Within r2SCAN meta-GGA, Y2RuIrZn (Imm2) is found to have a resistivity times mean free path along worst axis of 19.4 ×10⁻¹⁶ Ω m². Within r2SCAN meta-GGA, Ca$_3$AuGa$_3$Sn$_2$ (P$\bar{6}$2m) is found to have a resistivity times mean free path along worst axis of 40.6 ×10⁻¹⁶ Ω m².